DFT results

According to PBEsol on HSE06 geometries, a vacancy of As in zinc-blende GaAs (space group F-43m) (charge 0, spin 1/2, about Cs symmetry, nucleus: Ga with 4 As at 2.45 to 2.46 Å, 4.14 Å from the atom with the most spin, mean of 2 alike) (remark: this charge is never the stable one; the isotropic part lacks core polarization) has an isotropic hf interaction constant a of ⁶⁹Ga of 150 MHz and a dipolar hyperfine coupling T(⁶⁹Ga) (A∥ = A_iso + 2T) of 5.33 MHz.

At the r2SCAN+rVV10 level, the (101) surface of tetragonal (P42/nmc) ZrO2 (indexed on the primitive cell, with water at a chemical potential of -1.5 eV from a free molecule's energy at 0 K, lowest termination found) (remark: not checked against measurements) shows a water coverage of 2.2 H2O per nm².

At the r2SCAN level, an In atom (bonded to 6 O at 2.10 to 2.34 Å) in amorphous In-Ga-Zn oxide (In:Ga:Zn = 5:1:3) (defect-free, quenched sample 4) (remark: such values missed their lab check, which had only other elements; a learned potential made the glass) shows a quadrupole coupling constant C_Q of ¹¹⁵In of -155 MHz and an EFG asymmetry parameter η of 0.71.

According to CCSD(T)//PBE0-D3(BJ), the gas-phase reaction Al(C2H5)Cl2 → Al(C2H5)Cl + Cl (remark: not checked against measurements) has a ΔH_r(T = 298 K) of 492.9 kJ/mol.

According to ωB97M-V//r2SCAN+rVV10, the reaction Al(CH3)3(g) → Al(CH3)2* + CH3* (dissociative adsorption; Al(CH3)2 goes to the As atom and CH3 to the In atom) at two bonded surface atoms (bare In and bare As) on clean (110)-oriented InAs surface (1.57 nm² surface cell) (remark: not checked against measurements) has a binding energy before reaction (negative if bound) of -1.21 eV and an E_rxn (product vs. separated reactants) of -1.17 eV.

At the RPBE level, the Σ3 (110) twist grain boundary in fcc Cu (remark: not checked against measurements; a lower structure may exist; the cut leaves faces that lie above the crystal's plain ones) shows a work of separation per unit area of 2.16 J/m^2.

At the r2SCAN on HSE06 geometries level, Si on Al's site next to a vacancy of Al in α-Al2O3 (space group R-3c) (charge 0, spin 1, about C1 symmetry, nucleus: Si with 6 O at 1.75 to 1.88 Å, part of the defect, 3.8 Å from the atom with the most spin) shows a local spin population from Voronoi analysis of 0.000 electrons.

According to PBEsol, the band of the Mo-N stretch of N bonded to two C and Mo (mixed with the rock of CH3 bonded to C; skeletal bend at Mo bonded to three N and O; one mode per cell) at the reacting site after the step O-H* + Mo(NtBu)2(NMe2)2 → O-Mo(NtBu)2(NMe2)* + HNMe2 on low-cristobalite SiO2(101) (single-silanol coverage: 4.9 nm⁻²) (cell area 1.6 nm²) (remark: not checked against measurements; the product may have lower forms; rough, from few k-points) has an in-plane infrared intensity I_x + I_y per cell of 24 km/mol.

At the PBEsol level, Zn migration by the vacancy mechanism in Rh (space group Fm-3m) (path: the lowest for long-range travel, on Rh's site, paired with a vacancy of Rh) (remark: a rival form or path lies close; this method missed its lab check) shows a lowest principal component of the activation elastic dipole tensor, transition state minus the orientation average of the ground state (positive if the crystal expands) of -0.6 eV, a middle principal value of the elastic dipole difference between the transition state and the orientational average of the ground state, positive for expansion of -0.1 eV and a largest principal value of the saddle-point elastic dipole tensor relative to the orientationally averaged ground-state dipole tensor (positive for lattice expansion) of 11.3 eV.

At the RPBE on rescaled r2SCAN geometries level, a freestanding 2.9-nm-thick (110)-oriented thin film of Mo (molybdenum) (space group Im-3m, No. 229) ([1-1-1] transport, 13 ML slab, 300 K) (remark: not checked against measurements) shows a ballistic conductance per unit width for a Fermi level shift of -0.2 eV of 43.8 G₀/nm, a ballistic conductance per unit width for a Fermi level shift of -0.1 eV of 46.0 G₀/nm, a ballistic conductance per unit width for a Fermi level shift of +0.1 eV of 49.9 G₀/nm and a ballistic conductance per unit width for a Fermi level shift of +0.2 eV of 53.9 G₀/nm.

At the r2SCAN+SOC + Boltzmann transport with a constant mean free path level, hcp ruthenium metal (r2SCAN-optimized geometry) (remark: not checked against measurements) shows a three-axis-averaged transverse orbital Δρ/ρ(0) at Bℓ = 100 T nm (ℓ the mean free path) of 0.52 %, a three-axis-averaged transverse orbital Δρ/ρ(0) at Bℓ = 1000 T nm (ℓ the mean free path) of 17 %, a relative resistivity change from orbital motion in a longitudinal magnetic field, averaged over three axes at Bℓ = 100 T nm of 0.070 % and a relative resistivity change from orbital motion in a longitudinal magnetic field, averaged over three axes at Bℓ = 1000 T nm of 2.6 %.

According to DD-r2SCAN, the v_O defect in HfSiO4 (hafnium orthosilicate) (space group I41/amd, No. 141) (M_tot = 1 μ_B at q = -1, M_tot = 0 μ_B at q = -2) (remark: one charge is never the lowest (negative U); the spin is unsure; a lower electronic state was found) has a charge-state transition level (−/2−) referenced to the VBM of 7.16 eV and a charge-state transition level (−/2−) under the CBM of 1.42 eV.